aqueous conversion of [CuO(H2O)4]⁺ (square pyramidal, triplet) to [Cu(OH)2(H2O)2]⁺ (square planar, singlet), mass-balanced with liquid-phase water by r2SCAN-D4/SMD//B3LYP-D4 with no outer waters (remark: not checked against measurements) => standard Gibbs energy difference (products − reactants) at 25 °C -30.8 kJ mol⁻¹
amorphous Al2O3 on amorphous InGaZn4O7, Zn atom (bonded to 5 O at 1.89 to 2.29 Å; 0.4 Å into the amorphous InGaZn4O7 from the interface) in a stack by HSE06 ΔSCF (remark: atoms' shifts narrowly missed their lab check; one small model of the interface) => Zn 2p BE shift (reference: mean peak position inside the amorphous InGaZn4O7 film) 0.38 eV